Simulation summary

According to r2SCAN+SOC, the (100) surface of Mg3Au2Zn2 (Cmmm) (10.1 Å film) (remark: doubtful: it includes the strain energy of another functional's geometry) has a surface energy of 1.05 J/m2.
According to PET-OMat-S (machine-learned potential), Ga3NiMg2(010) (Cmcm) (t_film = 4.2 Å) has a surface energy of 0.99 J/m2.
According to HSE06, the (110) surface of Ru2AgCu3 (Amm2) (4.4 Å film) (remark: doubtful: it includes the strain energy of another functional's geometry) has a surface energy of 1.09 J/m2.
According to r2SCAN, AlCr2C(11-20) (R-3m) (t_film = 7.0 Å) has a surface energy of 2.10 J/m2.
At the rMS-RPBEl level, Y3C(11-20) (R-3m) (t_film = 7.1 Å) (remark: doubtful: it includes the strain energy of another functional's geometry) shows a surface energy of 1.07 J/m2.
According to r2SCAN+rVV10, Ga2GeTe(110) (I-42d) (t_film = 8.4 Å) (remark: doubtful: it includes the strain energy of another functional's geometry) has a surface energy of 0.72 J/m2.
At the mBEEF level, GaSrN(100) (P4/nmm) (t_film = 5.7 Å) (remark: doubtful: it includes the strain energy of another functional's geometry) shows a surface energy of 0.98 J/m2.
According to MACE-MPA-0 (machine-learned potential), NiSrGe2(100) (Cmmm) (t_film = 10.3 Å) has a surface energy of 0.81 J/m2.
According to PBEsol, the (110) surface of Nb2FePd (P4/mmm) (7.9 Å film) has a surface energy of 2.36 J/m2.
At the SevenNet-l3i5 (machine-learned potential) level, CuAg2SbTe4(100) (I-42m) (t_film = 9.3 Å) shows a surface energy of 0.26 J/m2.
At the SOGGA level, Y3GeTe2(100) (Immm) (t_film = 4.2 Å) (remark: doubtful: it includes the strain energy of another functional's geometry) shows a surface energy of 1.01 J/m2.
At the MS0 level, WTaSi4(110) (P4/mmm) (t_film = 11.4 Å) (remark: doubtful: it includes the strain energy of another functional's geometry) shows a surface energy of 2.46 J/m2.
According to HSE12s, AlIn2P3(010) (Cmc21) (t_film = 10.5 Å) (remark: doubtful: it includes the strain energy of another functional's geometry) has a surface energy of 0.65 J/m2.
At the HSE06 level, SnAg2SSe2(010) (Cmc21) (t_film = 10.9 Å) shows a surface energy of 0.23 J/m2.
According to r2SCAN, Bi2In3Sr2(110) (C2/m) (t_film = 14.2 Å) (remark: doubtful: this method may have relaxed the cell to another structure than the given one) has a surface energy of 0.34 J/m2.
At the rev-vdW-DF2 level, Au3Ca2Sr(101) (P4/mmm) (t_film = 10.3 Å) (remark: doubtful: it includes the strain energy of another functional's geometry) shows a surface energy of 0.91 J/m2.
According to HSE06, Bi2AuMg6(10-10) (P-62m) (t_film = 6.6 Å) (remark: doubtful: it includes the strain energy of another functional's geometry) has a surface energy of 0.52 J/m2.
According to PBEsol, the (101) surface of theta-Al2Cu (I4/mcm) (5.6 Å film) has a surface energy of 1.31 J/m2.
According to LDA, V3Ti(100) (P4/nmm) (t_film = 6.0 Å) (remark: doubtful: it includes the strain energy of another functional's geometry) has a surface energy of 2.71 J/m2.
At the WC level, Zn2Rh3Mo(101) (P4/mmm) (t_film = 5.4 Å) (remark: doubtful: it includes the strain energy of another functional's geometry) shows a surface energy of 2.40 J/m2.
At the r2SCAN level, the (11-20) surface of BaSrO2 (P-6m2) (3.6 Å film) shows a surface energy of 0.51 J/m2.
According to MACE-MPA-0 (machine-learned potential), the (110) surface of Hf2CrRh (P4/mmm) (9.0 Å film) has a surface energy of 1.81 J/m2.
According to r2SCAN, NiPd2Sb6(11-20) (P-31m) (t_film = 13.2 Å) has a surface energy of 0.69 J/m2.
According to optPBE-vdW, the (001) surface of Ti2AlO5 (Cmcm) (19.3 Å film) (remark: doubtful: it includes the strain energy of another functional's geometry) has a surface energy of 1.56 J/m2.